r2SCAN+rVV10 with HSE06 band edges run on Li2AgSb (110) grown on cubic GaN (110) finished: VBO (film relative to the substrate) = 2.58 eV, CBO (film relative to the substrate) = 0.25 eV
r2SCAN+rVV10 with dielectric-dependent hybrid r2SCAN band edges run on BeTe (100) grown on ZnSnP2 (100), fit 2 (remark: not checked against measurements) finished: VBO (film relative to the substrate) = -0.41 eV, CBO (film relative to the substrate) = 0.54 eV